Relaxed structures from a DFT study of these cases:
- a 2-atom Sb cluster on Si(100)-(2×1), with one H on each dimer atom
- a single Sb adatom on Si(100)-(2×1), with one H on each dimer atom
- a 3-atom Sb cluster on Si(100)-(2×1), with one H on each dimer atom
- a 4-atom Sb cluster on Si(100)-(2×1), with one H on each dimer atom
- a 5-atom Sb cluster on Si(100)-(2×1), with one H on each dimer atom
- a 6-atom Sb cluster on Si(100)-(2×1), with one H on each dimer atom

They can include metastable forms and reference structures, such as a clean host or a free molecule. Learned potentials proposed many of the starting structures, and made any amorphous part.

A slab (H24SbSi56, net moment 1 μB), relaxed in r2SCAN+rVV10 with the first 32 atoms held:
81
Lattice="10.8715 0 0 0 10.8715 0 0 0 28.8" pbc="T T F"
H 0.804 0.807 2.006
H 6.238 0.805 2
H 1.911 1.913 2.006
H 7.349 1.916 2
H 3.522 3.525 2.006
H 8.956 3.523 2
H 4.629 4.631 2.006
H 10.066 4.633 2
H 0.802 6.241 2
H 6.24 6.243 2.006
H 7.347 7.349 2.006
H 1.913 7.351 2
H 3.52 8.959 2
H 8.958 8.961 2.006
H 4.631 10.069 2
H 10.064 10.067 2.006
Si -0.001 0.001 2.928
Si 5.434 0.001 2.928
Si 2.716 2.719 2.928
Si 8.152 2.719 2.928
Si -0.001 5.437 2.928
Si 5.434 5.437 2.928
Si 2.716 8.155 2.928
Si 8.152 8.155 2.928
Si 4.076 1.36 4.287
Si 9.511 1.36 4.287
Si 1.358 4.078 4.287
Si 6.793 4.078 4.287
Si 4.076 6.796 4.287
Si 9.511 6.796 4.287
Si 1.358 9.514 4.287
Si 6.793 9.514 4.287
Si 8.13 0.02 5.648
Si 5.453 2.697 5.648
Si 10.85 2.743 5.632
Si 8.176 5.417 5.632
Si 2.692 5.459 5.643
Si 0.021 8.13 5.643
Si 5.419 8.174 5.648
Si 2.736 10.857 5.648
Si 1.364 1.391 6.926
Si 4.078 4.09 6.928
Si 6.825 6.802 6.927
Si 9.523 9.516 6.928
Si 6.791 1.357 7.083
Si 9.51 4.076 7.054
Si 1.347 6.785 7.079
Si 4.052 9.49 7.076
Si 0.008 0.022 8.223
Si 5.455 5.446 8.223
Si 2.715 2.753 8.27
Si 8.187 8.153 8.271
Si 8.162 2.729 8.465
Si 10.86 5.427 8.475
Si 2.691 8.129 8.495
Si 5.414 10.853 8.452
Si 9.585 1.294 9.71
Si 3.988 1.403 9.714
Si 6.727 4.152 9.71
Si 4.159 6.711 9.711
Si 6.836 9.427 9.714
Si 1.273 9.598 9.711
Si 1.378 4.01 9.838
Si 9.443 6.815 9.84
Si 4.987 3.14 10.921
Si 3.348 4.893 10.941
Si 10.328 8.788 10.942
Si 8.573 10.426 10.921
Si 2.211 0.477 10.95
Si 0.496 2.157 10.985
Si 7.589 5.935 10.985
Si 5.909 7.649 10.95
Sb 0.757 6.199 11.503
H 2.609 0.074 12.332
H 5.373 2.779 12.317
H 5.507 8.047 12.332
H 8.213 10.811 12.318
H 0.107 2.499 12.383
H 3.109 5.206 12.392
H 7.931 5.545 12.383
H 10.64 8.553 12.393

A slab (H24SbSi56, net moment 1 μB), relaxed in r2SCAN+rVV10 with the first 32 atoms held:
81
Lattice="10.8715 0 0 0 10.8715 0 0 0 28.8" pbc="T T F"
H 0.804 0.807 2.006
H 6.238 0.805 2
H 1.911 1.913 2.006
H 7.349 1.916 2
H 3.522 3.525 2.006
H 8.956 3.523 2
H 4.629 4.631 2.006
H 10.066 4.633 2
H 0.802 6.241 2
H 6.24 6.243 2.006
H 7.347 7.349 2.006
H 1.913 7.351 2
H 3.52 8.959 2
H 8.958 8.961 2.006
H 4.631 10.069 2
H 10.064 10.067 2.006
Si -0.001 0.001 2.928
Si 5.434 0.001 2.928
Si 2.716 2.719 2.928
Si 8.152 2.719 2.928
Si -0.001 5.437 2.928
Si 5.434 5.437 2.928
Si 2.716 8.155 2.928
Si 8.152 8.155 2.928
Si 4.076 1.36 4.287
Si 9.511 1.36 4.287
Si 1.358 4.078 4.287
Si 6.793 4.078 4.287
Si 4.076 6.796 4.287
Si 9.511 6.796 4.287
Si 1.358 9.514 4.287
Si 6.793 9.514 4.287
Si 8.133 0.017 5.649
Si 5.45 2.7 5.649
Si 10.848 2.744 5.643
Si 8.178 5.415 5.644
Si 2.693 5.457 5.632
Si 0.019 8.132 5.632
Si 5.416 8.177 5.648
Si 2.739 10.854 5.648
Si 1.346 1.358 6.928
Si 4.043 4.071 6.927
Si 6.791 6.784 6.928
Si 9.504 9.481 6.927
Si 6.817 1.384 7.076
Si 9.523 4.09 7.08
Si 1.359 6.797 7.052
Si 4.078 9.516 7.083
Si 5.414 5.427 8.222
Si 10.861 10.852 8.222
Si 2.68 2.722 8.273
Si 8.155 8.118 8.273
Si 5.454 0.021 8.452
Si 8.178 2.744 8.495
Si 0.01 5.448 8.476
Si 2.706 8.145 8.464
Si 9.596 1.277 9.711
Si 4.032 1.447 9.714
Si 6.71 4.162 9.711
Si 4.142 6.722 9.708
Si 6.88 9.471 9.714
Si 1.284 9.58 9.708
Si 1.423 4.06 9.845
Si 9.494 6.861 9.845
Si 2.297 0.446 10.921
Si 0.541 2.084 10.945
Si 7.517 5.979 10.945
Si 5.88 7.735 10.921
Si 4.959 3.224 10.95
Si 3.28 4.94 10.986
Si 10.373 8.719 10.986
Si 8.657 10.398 10.95
Sb 10.108 4.676 11.505
H 2.659 0.059 12.317
H 5.362 2.826 12.332
H 5.493 8.097 12.317
H 8.26 10.8 12.332
H 0.226 2.311 12.397
H 2.943 5.332 12.384
H 7.743 5.664 12.397
H 10.765 8.383 12.384

A slab (H24SbSi56, net moment 1 μB), relaxed in r2SCAN+rVV10 with the first 32 atoms held:
81
Lattice="10.8715 0 0 0 10.8715 0 0 0 28.8" pbc="T T F"
H 0.804 0.807 2.006
H 6.238 0.805 2
H 1.911 1.913 2.006
H 7.349 1.916 2
H 3.522 3.525 2.006
H 8.956 3.523 2
H 4.629 4.631 2.006
H 10.066 4.633 2
H 0.802 6.241 2
H 6.24 6.243 2.006
H 7.347 7.349 2.006
H 1.913 7.351 2
H 3.52 8.959 2
H 8.958 8.961 2.006
H 4.631 10.069 2
H 10.064 10.067 2.006
Si -0.001 0.001 2.928
Si 5.434 0.001 2.928
Si 2.716 2.719 2.928
Si 8.152 2.719 2.928
Si -0.001 5.437 2.928
Si 5.434 5.437 2.928
Si 2.716 8.155 2.928
Si 8.152 8.155 2.928
Si 4.076 1.36 4.287
Si 9.511 1.36 4.287
Si 1.358 4.078 4.287
Si 6.793 4.078 4.287
Si 4.076 6.796 4.287
Si 9.511 6.796 4.287
Si 1.358 9.514 4.287
Si 6.793 9.514 4.287
Si 8.145 0.019 5.644
Si 5.442 2.701 5.644
Si 10.844 2.745 5.644
Si 2.699 5.444 5.644
Si 8.175 5.414 5.642
Si 0.016 8.148 5.644
Si 5.412 8.177 5.642
Si 2.743 10.847 5.644
Si 1.358 1.36 6.913
Si 6.793 6.796 6.918
Si 6.794 1.36 7.048
Si 4.054 4.056 6.956
Si 1.358 6.796 7.048
Si 9.533 9.536 6.956
Si 9.508 4.081 7.084
Si 4.079 9.51 7.084
Si 5.431 5.434 8.235
Si 8.156 8.158 8.235
Si 0.035 0.037 8.287
Si 2.68 2.682 8.287
Si 5.462 0.005 8.457
Si 8.125 2.715 8.457
Si 0.003 5.464 8.457
Si 2.713 8.127 8.457
Si 9.552 1.311 9.725
Si 4.035 1.409 9.725
Si 1.406 4.037 9.725
Si 6.713 4.151 9.723
Si 4.149 6.715 9.724
Si 9.438 6.876 9.723
Si 6.874 9.44 9.724
Si 1.309 9.554 9.725
Si 4.926 3.221 10.948
Si 3.219 4.928 10.948
Si 7.646 5.944 10.937
Si 5.941 7.648 10.937
Si 10.368 8.664 10.948
Si 8.661 10.37 10.948
Si 2.684 0.034 11.069
Si 0.032 2.686 11.069
H 9.994 3.595 11.836
H 3.593 9.996 11.836
H 5.305 2.851 12.344
H 2.849 5.307 12.344
H 8.016 5.573 12.334
H 5.571 8.018 12.334
H 10.739 8.285 12.344
H 8.283 10.741 12.344
Sb 1.36 1.362 12.822

A slab (H24SbSi56, net moment 1 μB), relaxed in PBEsol with the first 32 atoms held:
81
Lattice="10.8715 0 0 0 10.8715 0 0 0 28.8" pbc="T T F"
H 0.804 0.807 2.006
H 6.238 0.805 2
H 1.911 1.913 2.006
H 7.349 1.916 2
H 3.522 3.525 2.006
H 8.956 3.523 2
H 4.629 4.631 2.006
H 10.066 4.633 2
H 0.802 6.241 2
H 6.24 6.243 2.006
H 7.347 7.349 2.006
H 1.913 7.351 2
H 3.52 8.959 2
H 8.958 8.961 2.006
H 4.631 10.069 2
H 10.064 10.067 2.006
Si -0.001 0.001 2.928
Si 5.434 0.001 2.928
Si 2.716 2.719 2.928
Si 8.152 2.719 2.928
Si -0.001 5.437 2.928
Si 5.434 5.437 2.928
Si 2.716 8.155 2.928
Si 8.152 8.155 2.928
Si 4.076 1.36 4.287
Si 9.511 1.36 4.287
Si 1.358 4.078 4.287
Si 6.793 4.078 4.287
Si 4.076 6.796 4.287
Si 9.511 6.796 4.287
Si 1.358 9.514 4.287
Si 6.793 9.514 4.287
Si 8.132 0.019 5.645
Si 5.452 2.698 5.645
Si 10.847 2.745 5.639
Si 8.178 5.414 5.639
Si 2.692 5.459 5.628
Si 0.02 8.13 5.628
Si 5.414 8.178 5.645
Si 2.74 10.853 5.644
Si 1.342 1.354 6.921
Si 4.042 4.069 6.917
Si 6.787 6.78 6.921
Si 9.502 9.48 6.918
Si 1.359 6.797 7.048
Si 6.822 1.388 7.072
Si 9.522 4.088 7.07
Si 4.078 9.517 7.079
Si 5.411 5.424 8.216
Si 10.857 10.85 8.216
Si 2.679 2.718 8.26
Si 8.152 8.117 8.26
Si 5.457 0.023 8.44
Si 8.183 2.75 8.491
Si 0.004 5.442 8.466
Si 2.707 8.145 8.456
Si 9.595 1.28 9.701
Si 4.036 1.45 9.701
Si 6.713 4.162 9.7
Si 4.142 6.722 9.698
Si 6.883 9.474 9.701
Si 1.284 9.581 9.698
Si 1.431 4.061 9.824
Si 9.495 6.869 9.825
Si 2.299 0.449 10.904
Si 0.553 2.081 10.912
Si 4.957 3.23 10.934
Si 7.514 5.991 10.912
Si 5.882 7.737 10.904
Si 8.664 10.395 10.933
Si 3.283 4.939 10.97
Si 10.372 8.722 10.97
Sb 10.071 4.639 11.365
H 2.654 0.068 12.317
H 5.354 2.83 12.329
H 5.502 8.093 12.317
H 8.263 10.793 12.329
H 0.217 2.365 12.365
H 2.931 5.325 12.379
H 7.796 5.655 12.365
H 10.758 8.37 12.379

A slab (H24SbSi56, net moment 1 μB), relaxed in rev-vdW-DF2 with the first 32 atoms held:
81
Lattice="10.8715 0 0 0 10.8715 0 0 0 28.8" pbc="T T F"
H 0.804 0.807 2.006
H 6.238 0.805 2
H 1.911 1.913 2.006
H 7.349 1.916 2
H 3.522 3.525 2.006
H 8.956 3.523 2
H 4.629 4.631 2.006
H 10.066 4.633 2
H 0.802 6.241 2
H 6.24 6.243 2.006
H 7.347 7.349 2.006
H 1.913 7.351 2
H 3.52 8.959 2
H 8.958 8.961 2.006
H 4.631 10.069 2
H 10.064 10.067 2.006
Si -0.001 0.001 2.928
Si 5.434 0.001 2.928
Si 2.716 2.719 2.928
Si 8.152 2.719 2.928
Si -0.001 5.437 2.928
Si 5.434 5.437 2.928
Si 2.716 8.155 2.928
Si 8.152 8.155 2.928
Si 4.076 1.36 4.287
Si 9.511 1.36 4.287
Si 1.358 4.078 4.287
Si 6.793 4.078 4.287
Si 4.076 6.796 4.287
Si 9.511 6.796 4.287
Si 1.358 9.514 4.287
Si 6.793 9.514 4.287
Si 2.694 5.456 5.642
Si 0.018 8.132 5.641
Si 8.134 0.017 5.658
Si 5.451 2.701 5.658
Si 10.849 2.743 5.654
Si 8.177 5.415 5.654
Si 5.417 8.176 5.658
Si 2.738 10.855 5.658
Si 1.345 1.357 6.949
Si 4.043 4.07 6.947
Si 6.79 6.783 6.95
Si 9.504 9.481 6.947
Si 6.822 1.389 7.093
Si 9.524 4.091 7.095
Si 1.356 6.794 7.068
Si 4.077 9.515 7.1
Si 2.679 2.721 8.302
Si 5.412 5.426 8.253
Si 8.155 8.117 8.302
Si 10.859 10.851 8.253
Si 5.457 0.024 8.469
Si 8.183 2.75 8.524
Si 0.008 5.446 8.505
Si 2.703 8.141 8.486
Si 4.039 1.445 9.748
Si 4.135 6.721 9.745
Si 6.878 9.477 9.748
Si 1.283 9.573 9.744
Si 9.598 1.28 9.75
Si 6.713 4.164 9.75
Si 1.421 4.057 9.886
Si 9.491 6.859 9.887
Si 2.313 0.429 10.964
Si 0.556 2.071 10.986
Si 4.967 3.219 10.998
Si 3.28 4.937 11.036
Si 7.504 5.994 10.986
Si 5.863 7.751 10.964
Si 10.37 8.718 11.036
Si 8.652 10.405 10.998
Sb 10.103 4.671 11.566
H 2.683 0.037 12.368
H 0.229 2.315 12.445
H 5.377 2.811 12.386
H 2.936 5.336 12.441
H 7.747 5.667 12.445
H 5.47 8.121 12.368
H 10.77 8.375 12.441
H 8.245 10.815 12.386

A slab (H24Sb2Si56), relaxed in r2SCAN+rVV10 with the first 32 atoms held:
82
Lattice="10.8715 0 0 0 10.8715 0 0 0 28.8" pbc="T T F"
H 0.804 0.807 2.006
H 6.238 0.805 2
H 1.911 1.913 2.006
H 7.349 1.916 2
H 3.522 3.525 2.006
H 8.956 3.523 2
H 4.629 4.631 2.006
H 10.066 4.633 2
H 0.802 6.241 2
H 6.24 6.243 2.006
H 7.347 7.349 2.006
H 1.913 7.351 2
H 3.52 8.959 2
H 8.958 8.961 2.006
H 4.631 10.069 2
H 10.064 10.067 2.006
Si -0.001 0.001 2.928
Si 5.434 0.001 2.928
Si 2.716 2.719 2.928
Si 8.152 2.719 2.928
Si -0.001 5.437 2.928
Si 5.434 5.437 2.928
Si 2.716 8.155 2.928
Si 8.152 8.155 2.928
Si 4.076 1.36 4.287
Si 9.511 1.36 4.287
Si 1.358 4.078 4.287
Si 6.793 4.078 4.287
Si 4.076 6.796 4.287
Si 9.511 6.796 4.287
Si 1.358 9.514 4.287
Si 6.793 9.514 4.287
Si 8.127 0.025 5.643
Si 5.457 2.696 5.644
Si 10.848 2.742 5.644
Si 8.177 5.413 5.643
Si 2.694 5.459 5.644
Si 0.022 8.13 5.643
Si 5.411 8.18 5.643
Si 2.74 10.851 5.644
Si 1.359 1.362 6.92
Si 4.074 4.076 6.92
Si 6.795 6.798 6.913
Si 9.51 9.512 6.913
Si 6.791 1.36 7.085
Si 9.513 4.078 7.085
Si 1.357 6.794 7.085
Si 4.076 9.516 7.085
Si 2.716 2.719 8.242
Si 5.437 5.439 8.226
Si 8.152 8.155 8.232
Si 10.868 10.87 8.226
Si 5.433 0.003 8.49
Si 8.152 2.719 8.483
Si 0 5.436 8.49
Si 2.716 8.155 8.483
Si 9.587 1.28 9.718
Si 3.999 1.437 9.738
Si 1.434 4.002 9.738
Si 6.718 4.158 9.719
Si 4.156 6.72 9.718
Si 9.434 6.873 9.726
Si 6.871 9.437 9.726
Si 1.277 9.59 9.718
Si 2.202 0.503 10.945
Si 0.5 2.205 10.945
Si 4.932 3.233 10.945
Si 3.23 4.935 10.945
Si 7.644 5.944 10.943
Si 5.941 7.647 10.943
Si 10.363 8.663 10.943
Si 8.66 10.366 10.944
H 2.57 0.101 12.336
H 0.098 2.573 12.336
H 5.335 2.865 12.336
H 2.862 5.338 12.336
H 8.02 5.564 12.337
H 5.561 8.023 12.337
H 10.743 8.287 12.337
H 8.284 10.746 12.337
Sb 3.592 1.84 14.787
Sb 1.84 3.598 14.789

A slab (H24Sb2Si56), relaxed in r2SCAN+rVV10 with the first 32 atoms held:
82
Lattice="10.8715 0 0 0 10.8715 0 0 0 28.8" pbc="T T F"
H 0.804 0.807 2.006
H 6.238 0.805 2
H 1.911 1.913 2.006
H 7.349 1.916 2
H 3.522 3.525 2.006
H 8.956 3.523 2
H 4.629 4.631 2.006
H 10.066 4.633 2
H 0.802 6.241 2
H 6.24 6.243 2.006
H 7.347 7.349 2.006
H 1.913 7.351 2
H 3.52 8.959 2
H 8.958 8.961 2.006
H 4.631 10.069 2
H 10.064 10.067 2.006
Si -0.001 0.001 2.928
Si 5.434 0.001 2.928
Si 2.716 2.719 2.928
Si 8.152 2.719 2.928
Si -0.001 5.437 2.928
Si 5.434 5.437 2.928
Si 2.716 8.155 2.928
Si 8.152 8.155 2.928
Si 4.076 1.36 4.287
Si 9.511 1.36 4.287
Si 1.358 4.078 4.287
Si 6.793 4.078 4.287
Si 4.076 6.796 4.287
Si 9.511 6.796 4.287
Si 1.358 9.514 4.287
Si 6.793 9.514 4.287
Si 8.129 0.025 5.644
Si 5.459 2.696 5.644
Si 10.846 2.742 5.643
Si 8.175 5.412 5.643
Si 2.695 5.46 5.644
Si 0.022 8.133 5.644
Si 5.411 8.177 5.644
Si 2.739 10.85 5.644
Si 1.355 1.359 6.917
Si 4.078 4.079 6.917
Si 6.793 6.793 6.917
Si 9.512 9.516 6.917
Si 6.795 1.362 7.086
Si 9.51 4.076 7.085
Si 1.358 6.797 7.083
Si 4.075 9.513 7.083
Si 10.868 0.004 8.238
Si 2.717 2.719 8.227
Si 5.437 5.434 8.238
Si 8.152 8.155 8.227
Si 5.434 0.001 8.481
Si 8.152 2.719 8.492
Si 10.87 5.437 8.481
Si 2.716 8.155 8.486
Si 9.586 1.285 9.737
Si 3.997 1.435 9.718
Si 1.437 4.003 9.718
Si 6.718 4.153 9.736
Si 4.152 6.719 9.726
Si 9.436 6.874 9.719
Si 6.868 9.435 9.718
Si 1.281 9.59 9.726
Si 2.212 0.508 10.943
Si 0.514 2.215 10.939
Si 4.919 3.224 10.94
Si 3.221 4.93 10.943
Si 7.648 5.952 10.941
Si 5.941 7.65 10.943
Si 10.363 8.66 10.943
Si 8.656 10.357 10.94
H 2.59 0.136 12.338
H 0.154 2.605 12.336
H 5.28 2.835 12.337
H 2.843 5.303 12.338
H 8.036 5.591 12.338
H 5.569 8.028 12.338
H 10.735 8.281 12.338
H 8.267 10.717 12.337
Sb 9.033 1.842 14.607
Sb 7.273 3.593 14.63

A slab (H24Sb2Si56), relaxed in r2SCAN+rVV10 with the first 32 atoms held:
82
Lattice="10.8715 0 0 0 10.8715 0 0 0 28.8" pbc="T T F"
H 0.804 0.807 2.006
H 6.238 0.805 2
H 1.911 1.913 2.006
H 7.349 1.916 2
H 3.522 3.525 2.006
H 8.956 3.523 2
H 4.629 4.631 2.006
H 10.066 4.633 2
H 0.802 6.241 2
H 6.24 6.243 2.006
H 7.347 7.349 2.006
H 1.913 7.351 2
H 3.52 8.959 2
H 8.958 8.961 2.006
H 4.631 10.069 2
H 10.064 10.067 2.006
Si -0.001 0.001 2.928
Si 5.434 0.001 2.928
Si 2.716 2.719 2.928
Si 8.152 2.719 2.928
Si -0.001 5.437 2.928
Si 5.434 5.437 2.928
Si 2.716 8.155 2.928
Si 8.152 8.155 2.928
Si 4.076 1.36 4.287
Si 9.511 1.36 4.287
Si 1.358 4.078 4.287
Si 6.793 4.078 4.287
Si 4.076 6.796 4.287
Si 9.511 6.796 4.287
Si 1.358 9.514 4.287
Si 6.793 9.514 4.287
Si 8.131 0.024 5.643
Si 5.457 2.697 5.643
Si 10.848 2.741 5.643
Si 8.174 5.414 5.643
Si 2.694 5.462 5.644
Si 0.024 8.132 5.644
Si 5.409 8.178 5.644
Si 2.74 10.848 5.644
Si 1.356 1.356 6.917
Si 4.077 4.082 6.918
Si 6.789 6.795 6.918
Si 9.515 9.515 6.918
Si 6.792 1.358 7.081
Si 9.513 4.08 7.081
Si 1.363 6.801 7.087
Si 4.07 9.508 7.087
Si 2.716 2.719 8.226
Si 5.43 5.441 8.241
Si 8.152 8.155 8.226
Si 0.003 10.869 8.241
Si 8.152 2.719 8.476
Si 0.003 5.441 8.478
Si 2.716 8.155 8.504
Si 5.43 10.869 8.478
Si 9.584 1.287 9.718
Si 3.998 1.434 9.715
Si 1.434 4.003 9.715
Si 6.721 4.15 9.719
Si 9.437 6.872 9.715
Si 6.868 9.437 9.715
Si 4.152 6.719 9.751
Si 1.28 9.59 9.751
Si 2.201 0.533 10.942
Si 0.494 2.226 10.936
Si 4.938 3.212 10.936
Si 3.231 4.905 10.942
Si 7.66 5.933 10.936
Si 5.966 7.64 10.942
Si 10.338 8.67 10.942
Si 8.645 10.377 10.936
H 2.583 0.199 12.348
H 0.121 2.605 12.331
H 5.311 2.832 12.331
H 2.849 5.239 12.348
H 8.038 5.56 12.331
H 5.632 8.021 12.347
H 10.672 8.289 12.348
H 8.266 10.749 12.33
Sb 2.715 8.151 13.297
Sb 2.704 8.112 15.78

A slab (H24Sb2Si56), relaxed in r2SCAN+rVV10 with the first 32 atoms held:
82
Lattice="10.8715 0 0 0 10.8715 0 0 0 28.8" pbc="T T F"
H 0.804 0.807 2.006
H 6.238 0.805 2
H 1.911 1.913 2.006
H 7.349 1.916 2
H 3.522 3.525 2.006
H 8.956 3.523 2
H 4.629 4.631 2.006
H 10.066 4.633 2
H 0.802 6.241 2
H 6.24 6.243 2.006
H 7.347 7.349 2.006
H 1.913 7.351 2
H 3.52 8.959 2
H 8.958 8.961 2.006
H 4.631 10.069 2
H 10.064 10.067 2.006
Si -0.001 0.001 2.928
Si 5.434 0.001 2.928
Si 2.716 2.719 2.928
Si 8.152 2.719 2.928
Si -0.001 5.437 2.928
Si 5.434 5.437 2.928
Si 2.716 8.155 2.928
Si 8.152 8.155 2.928
Si 4.076 1.36 4.287
Si 9.511 1.36 4.287
Si 1.358 4.078 4.287
Si 6.793 4.078 4.287
Si 4.076 6.796 4.287
Si 9.511 6.796 4.287
Si 1.358 9.514 4.287
Si 6.793 9.514 4.287
Si 8.127 0.024 5.644
Si 5.457 2.694 5.644
Si 10.848 2.742 5.643
Si 8.175 5.415 5.643
Si 2.694 5.459 5.643
Si 0.02 8.132 5.643
Si 5.412 8.18 5.644
Si 2.742 10.85 5.643
Si 1.362 1.361 6.917
Si 4.074 4.074 6.918
Si 6.795 6.8 6.918
Si 9.508 9.513 6.918
Si 6.788 1.355 7.087
Si 9.51 4.077 7.08
Si 1.359 6.797 7.08
Si 4.081 9.519 7.086
Si -0.001 0.002 8.225
Si 2.72 2.715 8.241
Si 5.435 5.437 8.225
Si 8.149 8.159 8.241
Si 5.434 0.001 8.503
Si 8.149 2.715 8.478
Si 10.87 5.437 8.476
Si 2.72 8.159 8.478
Si 9.588 1.283 9.714
Si 1.431 4.005 9.719
Si 6.716 4.154 9.715
Si 4.153 6.72 9.714
Si 9.438 6.869 9.719
Si 1.282 9.592 9.715
Si 3.998 1.438 9.75
Si 6.871 9.436 9.751
Si 2.186 0.516 10.943
Si 0.493 2.222 10.936
Si 4.92 3.251 10.941
Si 3.213 4.944 10.936
Si 7.655 5.931 10.936
Si 5.949 7.623 10.942
Si 10.377 8.652 10.936
Si 8.685 10.358 10.941
H 2.52 0.133 12.348
H 0.112 2.596 12.33
H 5.303 2.914 12.346
H 2.84 5.324 12.33
H 8.029 5.55 12.33
H 5.565 7.957 12.347
H 10.757 8.278 12.33
H 8.346 10.743 12.345
Sb 5.472 0.018 13.322
Sb 5.711 0.128 15.792

A slab (H24Sb2Si56), relaxed in r2SCAN+rVV10 with the first 32 atoms held:
82
Lattice="10.8715 0 0 0 10.8715 0 0 0 28.8" pbc="T T F"
H 0.804 0.807 2.006
H 6.238 0.805 2
H 1.911 1.913 2.006
H 7.349 1.916 2
H 3.522 3.525 2.006
H 8.956 3.523 2
H 4.629 4.631 2.006
H 10.066 4.633 2
H 0.802 6.241 2
H 6.24 6.243 2.006
H 7.347 7.349 2.006
H 1.913 7.351 2
H 3.52 8.959 2
H 8.958 8.961 2.006
H 4.631 10.069 2
H 10.064 10.067 2.006
Si -0.001 0.001 2.928
Si 5.434 0.001 2.928
Si 2.716 2.719 2.928
Si 8.152 2.719 2.928
Si -0.001 5.437 2.928
Si 5.434 5.437 2.928
Si 2.716 8.155 2.928
Si 8.152 8.155 2.928
Si 4.076 1.36 4.287
Si 9.511 1.36 4.287
Si 1.358 4.078 4.287
Si 6.793 4.078 4.287
Si 4.076 6.796 4.287
Si 9.511 6.796 4.287
Si 1.358 9.514 4.287
Si 6.793 9.514 4.287
Si 8.131 0.024 5.646
Si 5.458 2.695 5.643
Si 10.847 2.741 5.643
Si 8.176 5.415 5.643
Si 2.693 5.461 5.643
Si 0.02 8.133 5.646
Si 5.413 8.177 5.642
Si 2.738 10.85 5.642
Si 1.356 1.359 6.919
Si 4.075 4.078 6.915
Si 6.795 6.798 6.92
Si 9.511 9.514 6.925
Si 6.795 1.361 7.085
Si 9.511 4.078 7.08
Si 1.356 6.795 7.085
Si 4.075 9.514 7.077
Si 2.714 2.721 8.23
Si 5.437 5.434 8.23
Si 8.151 8.158 8.243
Si 0 10.87 8.243
Si 5.427 0.003 8.478
Si 8.153 2.726 8.484
Si 10.87 5.43 8.484
Si 2.724 8.153 8.478
Si 9.585 1.293 9.726
Si 3.998 1.441 9.719
Si 1.434 3.998 9.728
Si 6.717 4.158 9.728
Si 4.153 6.715 9.719
Si 9.437 6.863 9.726
Si 6.851 9.442 9.726
Si 1.3 9.586 9.726
Si 2.217 0.509 10.944
Si 0.508 2.207 10.949
Si 4.927 3.226 10.943
Si 3.224 4.93 10.943
Si 7.643 5.949 10.949
Si 5.934 7.647 10.945
Si 10.358 8.671 10.913
Si 8.664 10.356 10.913
H 2.615 0.144 12.336
H 0.132 2.581 12.345
H 5.304 2.843 12.337
H 2.847 5.312 12.337
H 8.019 5.575 12.346
H 5.537 8.012 12.336
Sb 10.493 8.467 13.523
Sb 8.53 10.563 13.523
H 7.28 9.388 13.57
H 0.871 9.642 13.568

A slab (H24Sb2Si56), relaxed in PBEsol with the first 32 atoms held:
82
Lattice="10.8715 0 0 0 10.8715 0 0 0 28.8" pbc="T T F"
H 0.804 0.807 2.006
H 6.238 0.805 2
H 1.911 1.913 2.006
H 7.349 1.916 2
H 3.522 3.525 2.006
H 8.956 3.523 2
H 4.629 4.631 2.006
H 10.066 4.633 2
H 0.802 6.241 2
H 6.24 6.243 2.006
H 7.347 7.349 2.006
H 1.913 7.351 2
H 3.52 8.959 2
H 8.958 8.961 2.006
H 4.631 10.069 2
H 10.064 10.067 2.006
Si -0.001 0.001 2.928
Si 5.434 0.001 2.928
Si 2.716 2.719 2.928
Si 8.152 2.719 2.928
Si -0.001 5.437 2.928
Si 5.434 5.437 2.928
Si 2.716 8.155 2.928
Si 8.152 8.155 2.928
Si 4.076 1.36 4.287
Si 9.511 1.36 4.287
Si 1.358 4.078 4.287
Si 6.793 4.078 4.287
Si 4.076 6.796 4.287
Si 9.511 6.796 4.287
Si 1.358 9.514 4.287
Si 6.793 9.514 4.287
Si 8.126 0.026 5.639
Si 5.458 2.695 5.641
Si 10.847 2.743 5.641
Si 8.178 5.412 5.639
Si 2.693 5.46 5.641
Si 0.024 8.129 5.639
Si 5.409 8.181 5.64
Si 2.741 10.849 5.641
Si 1.359 1.362 6.912
Si 4.074 4.077 6.912
Si 6.795 6.797 6.904
Si 9.51 9.513 6.904
Si 6.792 1.36 7.08
Si 9.513 4.078 7.08
Si 1.358 6.795 7.08
Si 4.075 9.515 7.08
Si 2.716 2.719 8.232
Si 5.437 5.439 8.218
Si 8.152 8.155 8.22
Si 10.868 10.87 8.218
Si 5.433 0.002 8.479
Si 8.152 2.719 8.475
Si 0 5.436 8.479
Si 2.716 8.155 8.475
Si 9.587 1.28 9.707
Si 4 1.436 9.722
Si 1.433 4.002 9.722
Si 6.718 4.158 9.707
Si 4.156 6.721 9.707
Si 9.434 6.873 9.709
Si 6.871 9.437 9.709
Si 1.277 9.589 9.707
Si 2.2 0.509 10.923
Si 0.507 2.203 10.924
Si 4.926 3.236 10.923
Si 3.233 4.929 10.923
Si 7.642 5.949 10.922
Si 5.946 7.644 10.922
Si 10.358 8.665 10.922
Si 8.663 10.361 10.922
H 2.572 0.128 12.338
H 0.125 2.575 12.338
H 5.308 2.863 12.338
H 2.861 5.31 12.338
H 8.018 5.572 12.33
H 5.569 8.02 12.33
H 10.735 8.29 12.33
H 8.287 10.738 12.33
Sb 3.597 1.836 14.472
Sb 1.837 3.6 14.473
